At the r²SCAN+rVV10 level, a (100)-oriented Mg₄PdAl surface in I422, #97 (13.4 Å film) shows a density of states within about 0.2 eV of the Fermi level of 0.411 states/eV per atom. According to HSE06, the (001) surface of HfZrGa2 in I-4m2 (10.1 Å film) has a density of states within about 0.2 eV of the Fermi level of 0.271 states/eV per atom. At the HISS+SOC level, a (10-10)-oriented ScPtNiGa surface in P6₃mc, #186 (3.6 Å film) (remark: doubtful) shows a density of states within about 0.2 eV of the Fermi level of 0.448 states/eV per atom. According to r²SCAN+D3(BJ)-ATM, a (101)-oriented VPt surface in P4/mmm, #123 (15.4 Å film) has a density of states within about 0.2 eV of the Fermi level of 0.855 states/eV per atom. At the HSE06 level, a (11-20)-oriented TiMo₃Ga₂C₂ surface in P3m1, #156 (6.1 Å film) shows a density of states within about 0.2 eV of the Fermi level of 0.420 states/eV per atom. At the BEEF-vdW level, a (110)-oriented PdNi₂Sn₄ surface in C2/m, #12 (7.8 Å film) shows a density of states within about 0.2 eV of the Fermi level of 0.618 states/eV per atom. At the rVV10 level, a (11-20)-oriented ordered In₀.₇₅Al₀.₂₅P surface in R-3m, #166 (9.5 Å film) shows a density of states within about 0.2 eV of the Fermi level of 0.335 states/eV per atom. At the HSE06 level, a (11-20)-oriented Hf₆NO surface in R-3, #148 (11.0 Å film) shows a density of states within about 0.2 eV of the Fermi level of 0.494 states/eV per atom. According to HSE06, NiAgSe3 in C2/m has a density of states within about 0.2 eV of the Fermi level of 0.271 states/eV per atom. According to HSE06, Fe2NiGa in F-43m has a density of states within about 0.2 eV of the Fermi level of 0.480 states/eV per atom, a spin polarisation near the Fermi level of -47.05 % and a largest spin moment on one atom of 3.120 μB. According to HSE06, a (10-11)-oriented RhPt₂Sn₄ surface in R-3m, #166 (7.2 Å film) has a density of states within about 0.2 eV of the Fermi level of 0.362 states/eV per atom. According to r2SCAN, a (110)-oriented Ti₃MoCu₂ surface in P4/mmm, #123 (4.4 Å film) has a density of states within about 0.2 eV of the Fermi level of 0.946 states/eV per atom. According to PBEsol, the (001) surface of YZn2Ge2 in Cmcm (7.9 Å film) has a density of states within about 0.2 eV of the Fermi level of 0.518 states/eV per atom. According to r2SCAN, a (10-10)-oriented LaPdCd surface in P-62m, #189 (13.2 Å film) has a density of states within about 0.2 eV of the Fermi level of 0.781 states/eV per atom. According to GAM, a (100)-oriented Ni₄ZnAl surface in C2/m, #12 (11.5 Å film) has a density of states within about 0.2 eV of the Fermi level of 0.879 states/eV per atom. At the r²SCAN+rVV10 level, the (100) surface of ZrTiCu in P4/nmm (4.6 Å film) shows a density of states within about 0.2 eV of the Fermi level of 1.387 states/eV per atom.